DFT results

orthorhombic NbCaO<sub>3</sub>; DFT (r2SCAN); clean-limit London penetration depth (r2SCAN, with any spin-orbit correction) 56 nm; ξ<sub>0</sub> (clean limit, r2SCAN + any SOC correction) 3171 nm; product λ⟨ω²⟩ of EPC constant and mean square phonon frequency in r2SCAN, with any SOC correction 654 meV²; Allen-Dynes logarithmic average frequency ω<sub>ln</sub> (r2SCAN, any SOC correction included) 34.1 meV
Ru<sub>2</sub>HoSiC (Cmcm); DFT (r2SCAN); clean-limit London penetration depth (r2SCAN, with any spin-orbit correction) 68 nm; ξ<sub>0</sub> (clean limit, r2SCAN + any SOC correction) 925 nm; product λ⟨ω²⟩ of EPC constant and mean square phonon frequency in r2SCAN, with any SOC correction 421 meV²; Allen-Dynes logarithmic average frequency ω<sub>ln</sub> (r2SCAN, any SOC correction included) 22.1 meV; pair-breaking current density in the absence of defects 2 MA/cm²
RhHoGe (Pnma); DFT (r2SCAN); clean-limit London penetration depth (r2SCAN, with any spin-orbit correction) 76 nm; ξ<sub>0</sub> (clean limit, r2SCAN + any SOC correction) 2033 nm; product λ⟨ω²⟩ of EPC constant and mean square phonon frequency in r2SCAN, with any SOC correction 92 meV²; logarithmic average phonon frequency ω<sub>log</sub> 12.6 meV
Al<sub>4</sub>Se<sub>3</sub>S<sub>2</sub> (C2/m); DFT (r2SCAN); clean-limit London penetration depth (r2SCAN, with any spin-orbit correction) 59 nm; ξ<sub>0</sub> (clean limit, r2SCAN + any SOC correction) 3301 nm; product λ⟨ω²⟩ of EPC constant and mean square phonon frequency in r2SCAN, with any SOC correction 194 meV²; Allen-Dynes logarithmic average frequency ω<sub>ln</sub> (r2SCAN, any SOC correction included) 17.9 meV
GaAg<sub>4</sub> (I4/m); DFT (r2SCAN); clean-limit London penetration depth (r2SCAN, with any spin-orbit correction) 30 nm; ξ<sub>0</sub> (clean limit, r2SCAN + any SOC correction) 5037 nm; product λ⟨ω²⟩ of EPC constant and mean square phonon frequency in r2SCAN, with any SOC correction 50 meV²; logarithmic average phonon frequency ω<sub>log</sub> 8.8 meV
ZnTi<sub>2</sub>N (Cmcm); DFT (r2SCAN); clean-limit London penetration depth (r2SCAN, with any spin-orbit correction) 77 nm; ξ<sub>0</sub> (clean limit, r2SCAN + any SOC correction) 333 nm; product λ⟨ω²⟩ of EPC constant and mean square phonon frequency in r2SCAN, with any SOC correction 541 meV²; Allen-Dynes logarithmic average frequency ω<sub>ln</sub> (r2SCAN, any SOC correction included) 24.1 meV
In<sub>4</sub>AgSr (Cmcm); DFT (r2SCAN); clean-limit London penetration depth (r2SCAN, with any spin-orbit correction) 53 nm; ξ<sub>0</sub> (clean limit, r2SCAN + any SOC correction) 1073 nm; product λ⟨ω²⟩ of EPC constant and mean square phonon frequency in r2SCAN, with any SOC correction 44 meV²; Allen-Dynes logarithmic average frequency ω<sub>ln</sub> (r2SCAN, any SOC correction included) 7.3 meV; thermodynamic critical field μ₀H_c(T = 0 K) 4 mT
In<sub>4</sub>PdSr (Cmcm); DFT (r2SCAN); clean-limit London penetration depth (r2SCAN, with any spin-orbit correction) 47 nm; ξ<sub>0</sub> (clean limit, r2SCAN + any SOC correction) 2956 nm; product λ⟨ω²⟩ of EPC constant and mean square phonon frequency 48.4 meV²; Allen-Dynes logarithmic average frequency ω<sub>ln</sub> (r2SCAN, any SOC correction included) 8.9 meV
CsCl-type ZnAg; DFT (r2SCAN); clean-limit London penetration depth (r2SCAN, with any spin-orbit correction) 24 nm; ξ<sub>0</sub> (clean limit, r2SCAN + any SOC correction) 10448 nm; product λ⟨ω²⟩ of EPC constant and mean square phonon frequency in r2SCAN, with any SOC correction 58 meV²; Allen-Dynes logarithmic average frequency ω<sub>ln</sub> (r2SCAN, any SOC correction included) 9.1 meV
NiTmSi<sub>2</sub> (Cmcm); DFT (r2SCAN); clean-limit London penetration depth (r2SCAN, with any spin-orbit correction) 47 nm; ξ<sub>0</sub> (clean limit, r2SCAN + any SOC correction) 2328 nm; product λ⟨ω²⟩ of EPC constant and mean square phonon frequency in r2SCAN, with any SOC correction 269 meV²; logarithmic average phonon frequency ω<sub>log</sub> 19.8 meV
TiSc<sub>4</sub>N<sub>5</sub> (I4/m); DFT (r2SCAN); clean-limit London penetration depth (r2SCAN, with any spin-orbit correction) 57 nm; ξ<sub>0</sub> (clean limit, r2SCAN + any SOC correction) 4490 nm; product λ⟨ω²⟩ of EPC constant and mean square phonon frequency in r2SCAN, with any SOC correction 748 meV²; Allen-Dynes logarithmic average frequency ω<sub>ln</sub> (r2SCAN, any SOC correction included) 38.9 meV
Sc<sub>3</sub>AsS<sub>2</sub> (Immm); DFT (r2SCAN); clean-limit London penetration depth (r2SCAN, with any spin-orbit correction) 44 nm; ξ<sub>0</sub> (clean limit, r2SCAN + any SOC correction) 1039 nm; product λ⟨ω²⟩ of EPC constant and mean square phonon frequency in r2SCAN, with any SOC correction 242 meV²; logarithmic average phonon frequency ω<sub>log</sub> 21.4 meV
Mo (Im-3m); DFT (r2SCAN); clean-limit London penetration depth (r2SCAN, with any spin-orbit correction) 27 nm; ξ<sub>clean</sub> 1273 nm; product λ⟨ω²⟩ of EPC constant and mean square phonon frequency in r2SCAN, with any SOC correction 245 meV²; Allen-Dynes logarithmic average frequency ω<sub>ln</sub> (r2SCAN, any SOC correction included) 22.8 meV
Cd<sub>4</sub>BaGe<sub>2</sub> (Cmmm); DFT (r2SCAN); clean-limit London penetration depth (r2SCAN, with any spin-orbit correction) 50 nm; ξ<sub>0</sub> (clean limit, r2SCAN + any SOC correction) 4056 nm; product λ⟨ω²⟩ of EPC constant and mean square phonon frequency in r2SCAN, with any SOC correction 60 meV²; Allen-Dynes logarithmic average frequency ω<sub>ln</sub> (r2SCAN, any SOC correction included) 9.8 meV
Zr2InN (P63/mmc); DFT (r2SCAN); clean-limit London penetration depth (r2SCAN, with any spin-orbit correction) 63 nm; ξ<sub>0</sub> (clean limit, r2SCAN + any SOC correction) 963 nm; product λ⟨ω²⟩ of EPC constant and mean square phonon frequency in r2SCAN, with any SOC correction 359 meV²; Allen-Dynes logarithmic average frequency ω<sub>ln</sub> (r2SCAN, any SOC correction included) 21.0 meV; thermodynamic critical field μ₀H_c(T = 0 K) 4 mT
NiZr<sub>2</sub>As (P2<sub>1</sub>/m); DFT (r2SCAN); clean-limit London penetration depth (r2SCAN, with any spin-orbit correction) 78 nm; ξ<sub>0</sub> (clean limit, r2SCAN + any SOC correction) 2984 nm; product λ⟨ω²⟩ of EPC constant and mean square phonon frequency in r2SCAN, with any SOC correction 130 meV²; Allen-Dynes logarithmic average frequency ω<sub>ln</sub> (r2SCAN, any SOC correction included) 17.7 meV
Zr4C3O (Cmmm); DFT (r2SCAN); clean-limit London penetration depth (r2SCAN, with any spin-orbit correction) 48 nm; ξ<sub>0</sub> (clean limit, r2SCAN + any SOC correction) 1139 nm; product λ⟨ω²⟩ of EPC constant and mean square phonon frequency in r2SCAN, with any SOC correction 867 meV²; Allen-Dynes logarithmic average frequency ω<sub>ln</sub> (r2SCAN, any SOC correction included) 37.4 meV
Al<sub>2</sub>Mo<sub>3</sub>Si<sub>4</sub> (C2); DFT (r2SCAN); clean-limit London penetration depth (r2SCAN, with any spin-orbit correction) 89 nm; ξ<sub>0</sub> (clean limit, r2SCAN + any SOC correction) 408 nm; product λ⟨ω²⟩ of EPC constant and mean square phonon frequency in r2SCAN, with any SOC correction 444 meV²; Allen-Dynes logarithmic average frequency ω<sub>ln</sub> (r2SCAN, any SOC correction included) 29.5 meV
Ti3C2P (P63/mmc); DFT (r2SCAN); clean-limit London penetration depth (r2SCAN, with any spin-orbit correction) 57 nm; ξ<sub>0</sub> (clean limit, r2SCAN + any SOC correction) 1134 nm; product λ⟨ω²⟩ of EPC constant and mean square phonon frequency in r2SCAN, with any SOC correction 828 meV²; logarithmic average phonon frequency ω<sub>log</sub> 40.1 meV
Sc<sub>5</sub>GeS<sub>4</sub> (I4/m); DFT (r2SCAN); clean-limit London penetration depth (r2SCAN, with any spin-orbit correction) 49 nm; ξ<sub>0</sub> (clean limit, r2SCAN + any SOC correction) 1360 nm; product λ⟨ω²⟩ of EPC constant and mean square phonon frequency in r2SCAN, with any SOC correction 248 meV²; Allen-Dynes logarithmic average frequency ω<sub>ln</sub> (r2SCAN, any SOC correction included) 22.3 meV
Ca2YO3 (Immm); DFT (r2SCAN); clean-limit London penetration depth (r2SCAN, with any spin-orbit correction) 49 nm; ξ<sub>0</sub> (clean limit, r2SCAN + any SOC correction) 1668 nm; product λ⟨ω²⟩ of EPC constant and mean square phonon frequency in r2SCAN, with any SOC correction 502 meV²; Allen-Dynes logarithmic average frequency ω<sub>ln</sub> (r2SCAN, any SOC correction included) 33.2 meV; pair-breaking current density in the absence of defects 2.49 MA/cm²
Cd<sub>5</sub>Ag<sub>5</sub>La<sub>2</sub> (Pmmm); DFT (r2SCAN); clean-limit London penetration depth (r2SCAN, with any spin-orbit correction) 54 nm; ξ<sub>0</sub> (clean limit, r2SCAN + any SOC correction) 978 nm; product λ⟨ω²⟩ of EPC constant and mean square phonon frequency in r2SCAN, with any SOC correction 42 meV²; Allen-Dynes logarithmic average frequency ω<sub>ln</sub> (r2SCAN, any SOC correction included) 7.8 meV
Zr<sub>3</sub>GeO (Cmcm); DFT (r2SCAN); clean-limit London penetration depth (r2SCAN, with any spin-orbit correction) 76 nm; ξ<sub>0</sub> (clean limit, r2SCAN + any SOC correction) 3912 nm; product λ⟨ω²⟩ of EPC constant and mean square phonon frequency in r2SCAN, with any SOC correction 257 meV²; Allen-Dynes logarithmic average frequency ω<sub>ln</sub> (r2SCAN, any SOC correction included) 21.0 meV
AlY<sub>2</sub>S (Cmcm); DFT (r2SCAN); clean-limit London penetration depth (r2SCAN, with any spin-orbit correction) 76 nm; ξ<sub>0</sub> (clean limit, r2SCAN + any SOC correction) 737 nm; product λ⟨ω²⟩ of EPC constant and mean square phonon frequency in r2SCAN, with any SOC correction 170 meV²; Allen-Dynes logarithmic average frequency ω<sub>ln</sub> (r2SCAN, any SOC correction included) 12.2 meV